First-principles data

| compound | space group | method | density [g/cm³] | energy relative to competing phases [meV per atom] | E_coh per atom [eV/atom] | N(EF) [per eV per atom] |
|---|---|---|---|---|---|---|
| orthorhombic B2Ru2Si | Cmmm | r2SCAN meta-GGA | 8.17 | 374 | 6.01 | 0.36 |